{"compound": "KH4C2PO6", "space_group": "P21", "method": "r2SCAN meta-GGA", "principal EFG component Vzz at the K site [×10²¹ V/m²]": -0.93, "ηQ(K)": 0.63, "magnitude of e²qQ/h at the K site [MHz]": 1.36, "position of the highest-frequency peak in the potassium NQR spectrum [MHz]": 0.724, "principal EFG component Vzz at the P site [×10²¹ V/m²]": -4.47, "ηQ(P)": 0.89}